Task: estimate the r²SCAN result for KCu3Re6Te3S8 (space group R3c).
Answer: net spin moment 0.00 μB/atom

Task: estimate the r²SCAN result for AlZr₃Hf₂Si₂N (space group C2/c, monoclinic).
Answer: net spin moment 0.00 μB/atom

Q: What does r²SCAN+rVV10 give for thallium mercury sulfide (Tl₂HgS₄) (space group I4̄2d, tetragonal)?
A: The net spin moment is 0.00 μB/atom.

Task: estimate the vdW-DF3-opt2 result for mercury technetium oxide (HgTc₂O₈) (space group P3̄, trigonal).
Answer: net spin moment 0.00 μB/atom

Q: What does r²SCAN give for barium nickel germanide (BaNi₂Ge₂) (space group I4/mmm, tetragonal)?
A: The net spin moment is 0.00 μB/atom.

Task: estimate the vdW-DF3-opt2 result for Nb4C3Br2 (space group P-3m1).
Answer: net spin moment 0.00 μB/atom

Task: estimate the r²SCAN result for MgNi3B2 (space group Cccm).
Answer: net spin moment 0.00 μB/atom

Q: What does r²SCAN+rVV10 give for Ga₂MgSiAs₄ (space group Pmn2₁, orthorhombic)?
A: The net spin moment is 0.00 μB/atom.